Computed values

SiFI adsorbate on NbSi<sub>2</sub>(10-12), Si-terminated was studied in rev-vdW-DF2 (remark: some starts fell apart, so it may be short-lived), where its net Bader charge of the adsorbate equals -0.26 e, its adsorbate-induced work function change, one adsorbate per 1.53 nm² equals -0.08 eV and its highest unscaled harmonic adsorbate frequency ω<sub>max</sub> equals 823 cm⁻¹.